Computed values

We ran r2SCAN+rVV10//rev-vdW-DF2 on SiH2CH3 adsorbed on Si-terminated NbSi2(10-12) precovered with 9.1 Cl per nm² (1.53 nm² cell) (remark: the same calculation in rev-vdW-DF2 missed its lab check on clean surfaces; the surface itself rearranges; the layer rearranges into a higher form than its reference, and a lower one may exist; the layer has a lower arrangement that the search missed; the search may have missed a lower arrangement of the layer; may include a further rebuilding of the surface) and found that its formation energy (against CH4(g), SiH4(g) and H2(g)) is 0.34 eV and its change in adsorption energy from the clean surface (positive if weaker) is 1.22 eV.

We ran RPBE//rev-vdW-DF2 on an atom of hydrogen bound to the silicon-terminated (111) face of NiSi₂ already covered with 9.5 chlorine atoms per square nanometer (1.15 nm² cell) (remark: the same calculation in rev-vdW-DF2 missed its lab check on clean surfaces; the surface itself rearranges) and found that its formation energy (against H2(g)) is 0.04 eV and its change in adsorption energy from the clean surface (positive if weaker) is 0.26 eV.

When the F_O defect in melt-quenched amorphous InGaZnO₄ (quench rate: 270 K/ps) (at an O site originally bonded to Ga at 1.90 Å, Ga at 2.04 Å, In at 2.12 Å, In at 2.30 Å, Fermi level at the conduction band minimum, against ½F2 and ½O2) is calculated with HISS (remark: a learned potential made the glass; not checked against measurements; one site in one model; includes a lasting rearrangement of the glass), the formation energy (charge +1) is -0.72 eV.

We ran RPBE//rev-vdW-DF2 on CH₂CH₂I(ads) on PF₃-precovered Mo(110) with a PF₃ areal density of 3.6 × 10^14 cm⁻² (1.12 nm² cell) (remark: the same calculation in rev-vdW-DF2 missed its lab check on clean surfaces) and found that its formation energy (against CH4(g), HI(g) and H2(g)) is 1.44 eV.

We ran rev-vdW-DF2 on surface-bound CH₂C(C)CH₂ on aluminum-terminated NiAl(100) (remark: this method missed its lab check) and found that its formation energy (against CH4(g) and H2(g)) is 3.04 eV.

When TiCpCl2 adsorbed on Si/Ti-terminated Ti5Si3(0001) is calculated with RPBE//rev-vdW-DF2 (remark: the same calculation in rev-vdW-DF2 missed its lab check; the program warned about an electronic state; an adsorbate's ring lies on the surface, and has nearly left its metal), the formation energy (against Ti(s), CH4(g), HCl(g) and H2(g)) is 1.52 eV.

We ran HSE06 on an In vacancy close to the interface between HfO₂ and the In-terminated InAs(001) surface (3.5 Å into the InAs from interface 2, the lower cation-terminated (001) face of InAs against HfO2, at a site bonded to 4 As, Fermi level at the VBM of InAs, against tetragonal In) (remark: one site in one model; the defect moves or rebonds away from this site; a hybrid's energy for a metal is a doubtful reference; not checked against measurements) and found that its formation energy (charge +1) is 1.91 eV.

We ran RPBE//rev-vdW-DF2 on CN/IrSi(011) (b < a < c setting, Si-terminated) with 15.3 Si/nm² preadsorbed (1.57 nm² cell) (remark: the same calculation in rev-vdW-DF2 missed its lab check on clean surfaces; the layer is metastable) and found that its formation energy (against CH4(g), NH3(g) and H2(g)) is 2.45 eV and its change in adsorption energy from the clean surface (positive if weaker) is -0.40 eV.

We ran r²SCAN on near-interfacial C_i defect in an a-HfO₂/a-InGaZn₄O₇ stack (4.3 Å into the amorphous HfO2 from interface 1, bonded to 3 O at charge +4, bonded to 1 Hf + 2 O at charge +2, Fermi level at the VBM of amorphous InGaZn4O7, against graphite) (remark: one site in one model; includes a wider rearrangement of the stack; not converged with the cell's size; not checked against measurements) and found that its formation energy (charge +4) is -5.49 eV and its formation energy (charge +3) is -2.34 eV.

We ran optB88-vdW//rev-vdW-DF2 on Rh(CH3C(O)CHC(CH2)O)(acac) adsorbed on Rh(100) (acac: acetylacetonate) (remark: the same calculation in rev-vdW-DF2 missed its lab check) and found that its formation energy (against Rh(s), CH4(g), H2O(g) and H2(g)) is 8.12 eV.

We ran RPBE//rev-vdW-DF2 on SiH₃SiH₂ adsorbed on the Cl-precovered (6.9 nm⁻²), Ni/Si-terminated NiSi(111) surface (1.16 nm² cell) (remark: the same calculation in rev-vdW-DF2 missed its lab check on clean surfaces) and found that its formation energy (against SiH4(g) and H2(g)) is 0.44 eV and its change in adsorption energy from the clean surface (positive if weaker) is 0.82 eV.

We ran HSE06 on an O interstitial near the Al₂O₃/GaN(0001) interface (0.0 Å into the GaN from interface 2, the N face, (000-1), of GaN against Al2O3, bonded to 3 Ga at charge +2, bonded to 3 Al at charge -2, Fermi level at the VBM of GaN, against O2 molecules) (remark: one site in one model; not checked against measurements) and found that its formation energy (charge 0) is 0.75 eV.